Simulation summary

We ran RPBE//rev-vdW-DF2 on the reaction Ru(CH2CHCHCH2)(PhEt)* → Ru(cyclo[C(CHCH3)CHCHCHCHCH])(CH2CHCHCH2)* + H* on Ru(0001) precovered with 7.5 O per nm² (1.59 nm² cell, PhEt: ethylbenzene) and found that its TS energy vs. gas-phase reactant is 1.20 eV and its ETS(covered) − ETS(clean), both relative to the gas phase is 1.04 eV.